Calculated properties

1. Na3BeAlSi2O8 (001) surface (No. 18), terminated by BeO2 over 2 Na, from the bulk band edges: DFT (r2SCAN) E_vac − E_VBM 6.18 eV
2. δ-AuSn (P63/mmc), dilute Sr solute: DFT (r2SCAN) (remark: it replaces Sn) ΔH_soln (at solute saturation) 0.99 eV, solute relaxation volume 10.4 Å³ per solute atom
3. zinc-blende indium monophosphide (No. 216), complex of Zn at the In position and H in an interstitial position (Zn_In–H_i): hybrid DFT (HSE06) binding energy (Zn_In^1- + H_i^1+ → (Zn_In–H_i)^0, isolated defects minus complex) 0.87 eV
4. SrCuSb (No. 194), O at the Sb position (O_Sb), at the chemical potential limit most favorable to the defect: r2SCAN+rVV10 with HSE06 band edges defect formation energy with EF halfway between the VBM and CBM 3.69 eV
5. HfZrO4 (hafnium zirconate) (No. 7), complex of La at the Hf position and Mg at the Hf position (La_Hf–Mg_Hf), long-range-ordered alloy: hybrid DFT (HSE06) binding energy (EF = Ev + Eg/2, isolated defects minus complex) -0.16 eV, binding energy (n-type limit, EF = Ec, isolated defects minus complex) -0.16 eV
6. pyrochlore bismuth platinate, F at the O position (F_O), lattice site 8a (0.12 0.12 0.12), host decomposition products as atomic reservoirs: r2SCAN with HSE06 band edges (remark: further charges may be stable) defect formation energy with EF halfway between the VBM and CBM 1.07 eV
7. ZnBeSe2 (Pmc21), (110) surface, ending in ZnBeSe2 over ZnBeSe2: DFT (r2SCAN) mean tensile surface stress (τ11 + τ22)/2 0.3 N/m
8. Sc4PtAg2In (R-3m), (10-11) surface, ending in half a plane of In over Sc: DFT (r2SCAN) mean tensile surface stress (τ11 + τ22)/2 1.2 N/m
9. CsCl-type YCd, neutral Y monovacancy (V_Y), Y-rich: DFT (r2SCAN) formation energy before geometry optimization 2.08 eV
10. 4H-SiC (P63mc), interstitial H next to interstitial H: DFT (r2SCAN) binding energy (H_i^1+ + H_i^1+ → (H_i–H_i)^2+, isolated defects minus complex) -0.21 eV, binding energy (H_i^1- + H_i^1+ → (H_i–H_i)^0, isolated defects minus complex) 1.67 eV, binding energy (H_i^1- + H_i^1- → (H_i–H_i)^2-, isolated defects minus complex) -0.32 eV
11. monoclinic zirconium(IV) oxide, complex of Cl at the O position and Ga at the Zr position (Cl_O–Ga_Zr): hybrid DFT (HSE06) binding energy (EF = Ev + Eg/2, isolated defects minus complex) 1.55 eV, binding energy (n-type limit, EF = Ec, isolated defects minus complex) 1.52 eV, binding energy (neutral defects, isolated defects minus complex) 5.62 eV
12. Sc2Pd2In (P4/mbm), (100) surface, ending in In over Pd and, on the other side, ending in Pd over Sc: DFT (r2SCAN) mean E_surf 1.47 J m-2, half the trace of the mean surface stress tensor (tensile positive) 1.3 N/m
13. beta-Ga2O3 (C2/m), Mg on Ga's site next to S on O's site: hybrid DFT (HSE06) (remark: Mg_Ga–S_O(+5) has rearranged away from the named sites; Mg_Ga–S_O(+5) may not be converged) (5+/3+) CTL above the VBM 1.34 eV, (5+/3+) CTL below the CBM 2.84 eV
14. BaSnS3 (No. 62), S-on-Sn antisite (S_Sn), at the chemical potential limit most favorable to the defect: r2SCAN+rVV10 with HSE06 band edges (remark: further charges may be stable) formation energy E_f of the defect with charge 0 for a Fermi level at the top of the valence band 1.49 eV
15. LaScNi2Ga2 (P-3m1), (0001) surface, ending in half a plane of La over NiGa: DFT (r2SCAN) WF 2.01 eV
16. Pd5AgP (No. 123), neutral P monovacancy (V_P), P-rich: DFT (r2SCAN) E_f 3.29 eV
17. PdP3 (palladium triphosphide) (No. 204), (211)-oriented surface, terminated by P over P and 2 Pd: DFT (r2SCAN) WF 4.68 eV
18. InAlO3 (No. 194), Al monovacancy (V_Al): r2SCAN with HSE06 band edges (remark: further charges may be stable) (2+/0) CTL above the VBM 0.62 eV, (2+/0) CTL below the CBM 3.44 eV, (2-/3-) CTL above the VBM 2.71 eV, (2-/3-) CTL below the CBM 1.35 eV
19. AgMgF3 (R-3c), (01-12) surface, ending in F over Mg, from the bulk band edges: DFT (r2SCAN) electron affinity (EA) 3.60 eV
20. wurtzite indium monoarsenide, Ge at the As position (Ge_As), at the chemical potential limit most favorable to the defect: r2SCAN+rVV10 with HSE06 band edges defect formation energy with EF halfway between the VBM and CBM 0.73 eV
21. La9In3C2 (0001) surface (No. 164), terminated by La3In over C: DFT (r2SCAN) WF 3.21 eV
22. anti-Th3P4-type Tb4Bi3 (110) surface, terminated by half a plane of Tb over Bi: r2SCAN+rVV10 (remark: 4f moments left out) magnetization integrated within the sphere around each topmost Tb atom 0.33 μB
23. Sc2Rh5P2 (101) surface (No. 123), terminated by half a plane of Rh over Sc, P, 2 Rh and ScRh: DFT (r2SCAN) WF 4.16 eV
24. K3AlP2 (No. 2), P interstitial (P_i): r2SCAN+rVV10 with HSE06 band edges (remark: further charges may be stable) zero-phonon transition energy for electron capture by the q = 0 defect 0.61 eV, relaxation energy for electron capture in charge state 0 0.38 eV, average phonon energy ⟨ħω⟩ for electron trapping at a defect of charge 0 40 meV, lower bound on the electron–phonon coupling strength (Huang–Rhys S) for electron capture at defect charge 0 9.5, classical barrier height Eb for radiationless electron capture at defect charge 0 0.04 eV